Calculated properties

With r2SCAN meta-GGA, we obtain for the (010) surface plane of cadmium zinc oxide (Cd$_{2}$ZnO$_{3}$) in Imm2, no. 44 (top layer Cd, then O) a filled surface states above valence top of 0.19 eV and a tensile surface stress averaged over directions of -0.3 N/m.
Calculations on the (110) surface plane of cadmium manganese oxide (Cd$_{2}$Mn$_{3}$O$_{8}$) in C2/m, no. 12 (top layer O, then O and Cd) with r2SCAN+U yield a filled surface states above valence top of 0.33 eV, an empty surface states below conduction bottom of 0.26 eV and a tensile surface stress averaged over directions of 1.2 N/m.